Computed values

LAK ΔSCF on r2SCAN geometries gives an O atom (neighbours Zn at 1.92 Å (which has 4 O), Zn at 2.01 Å (3 O), In at 2.07 Å (5 O), In at 2.42 Å (5 O)) in reduced-density amorphous InGaZnO<sub>4</sub> (ρ = 5.24 g cm⁻³) (defect-free, quenched sample 1) (remark: not checked against measurements; a learned potential made the glass) an O 1s core-level binding energy shift relative to the O average in the defect-free film of -0.43 eV.
rev-vdW-DF2//r2SCAN+rVV10 gives the reaction O-H* + O-ZnEt* → (O)2Zn* + C2H6 (later ligand exchange; following O-H* + ZnEt2 → O-ZnEt* + C2H6; the grafted Zn is bonded to one O and one OH of the surface) on hydroxylated wurtzite ZnO(0001), with 5.6 bridging OH per nm² (1.08 nm² cell) (remark: not checked against measurements; may be largely strain; the polar slab has an unscreened field) an E<sub>rxn</sub> to fully separated products of 0.84 eV, a reaction energy ΔE before by-product desorption, products adsorbed of 0.67 eV and a desorption energy of the gaseous product of 0.17 eV.